Computed values

orthorhombic BiPbFr [Imm2] by DFT (PBEsol) → formation energy -0.3 eV per atom
rhombohedral CuK2Rb3P2 [R-3m] by HISS (remark: doubtful) → hole mass (harmonic mean over directions) 1.549 m_e
tetragonal Al2CuAsSe2 [I-4m2] by r2SCAN meta-GGA → formation energy -0.7 eV per atom
orthorhombic MoNb3CN2 (100) surface [Immm], 8.7 Å slab by HISS (remark: doubtful: it includes the strain energy of another functional's geometry) → surface energy 1.9 J/m²
monoclinic In3Ti4Hf2 (100) surface [C2/m], 20.7 Å slab by HSEsol (remark: doubtful: it includes the strain energy of another functional's geometry) → surface energy 1.9 J/m²
beta-As2Te3 [R-3m], Bi substituting for As, 1 in 14 by PBEsol+D3(BJ) → calculated gap between filled and empty levels 0.000 eV, calculated widest gap near the Fermi level 0.268 eV [lab value: undoped As2Te3 (C2/m): band gap 1.0 eV (298 K)]
rhombohedral CrRbSe2 (11-20) surface [R-3m], 5.7 Å slab by mBEEF → work function 3.7 eV
In3S4 [P-1], neutral S vacancy (4-fold site), 35-atom cell, In-rich by r2SCAN meta-GGA → formation energy 0.5 eV
hexagonal Ni3Mn (0001) surface [P63/mmc], 4.0 Å slab by r2SCAN meta-GGA (remark: doubtful) → density of states within about 0.2 eV of the Fermi level 0.791 states/eV per atom, spin polarisation near the Fermi level -40.43 %
tetragonal Au2IrMg3 [P4/mmm] by r2SCAN meta-GGA → calculated band gap 0.0 eV
cooperite (PtS), phosphorus replacing sulfur, biaxial ε_∥ = +1.5% on (001), doping level 1/16 by AM05 → calculated widest gap near the Fermi level 0.590 eV, calculated gap between filled and empty levels 0.000 eV [lab value: undoped PtS (tetragonal, B17, P42/mmc): optical gap 0.8 eV (polycrystal)]
face-centered cubic Au, rhodium on a lattice site, 1-in-27 replacement by r2SCAN meta-GGA (remark: doubtful) → density of states within about 0.4 eV of the Fermi level 0.276 states/eV per atom
hexagonal GaPdU [P-62m] by DFT (PBEsol) → net magnetic moment 0.7 μB per atom
MgSc2Ni [P4/mmm] by HSE06 hybrid DFT → density of states within about 0.2 eV of the Fermi level 0.550 states/eV per atom, mean Fermi velocity 4.656 10⁵ m/s
CaMnCl4 [P2/m] by rVV10 → shear modulus (Hill average) 10.91 GPa, Young's modulus (Hill average) 28.09 GPa, largest spin moment on one atom 4.499 μB, Poisson's ratio (Hill average) 0.288
LuVO3 [Pnma], (100) surface, 11.1 Å film by HSEsol (remark: doubtful: the result may have an error that comes from the set-up or the analysis) → largest spin moment on one atom 1.614 μB
monoclinic IrCo2AlY2 [C2/m] by r2SCAN meta-GGA → calculated band gap 0.0 eV
Rh5Cu2 [Immm] by r2SCAN+D3(BJ) → density of states within about 0.4 eV of the Fermi level 1.208 states/eV per atom
Ca8Mg3Zn3 [Amm2] by DFT (PBEsol) → formation energy -0.1 eV per atom
tetragonal ordered In0.25Ga0.75P [P-4m2], neutral gallium antisite on the indium site, vs. pure elements, 32 atoms/cell by DFT-LDA (remark: doubtful: it includes the strain energy of another functional's geometry) → formation energy -0.3 eV
orthorhombic ordered Si0.5Sn0.5 (010) surface [Pnnm], hydrogen-terminated film, 12.7 Å thick by HSEsol → calculated smallest direct gap 1.440 eV
cubic HgEu [Pm-3m], neutral mercury antisite on the europium site, 32 atoms/cell by DFT (PBEsol) (remark: doubtful) → density of states within about 0.4 eV of the Fermi level 2.909 states/eV per atom
rhombohedral GaIr2Ca3 [R-3c], neutral interstitial iridium, 24 atoms/cell by r2SCAN+SOC → density of states within about 0.4 eV of the Fermi level 0.480 states/eV per atom
trigonal Cu2Ag7 [P-3m1], lead replacing silver (site 2 of 4), 1-in-28 replacement by optB86b-vdW (remark: doubtful: it includes the strain energy of another functional's geometry) → substitution energy 0.6 eV